Compound, Space group, System, Method, Result
alpha-SnO, P4/nmm, "sheet, 4 layers", PBE+D3(BJ), mean distance to the nearest neighbour 2.237 Å; height between the outermost atoms 16.68 Å; mean spacing of the layers 4.779 Å
zinc-blende HfC, -, "(110) face, 5.4 Å film", DFT (PBE), mean distance to the nearest neighbour 2.118 Å; distance between the film's outermost nuclei 3.424 Å; shortest distance between two atoms 2.111 Å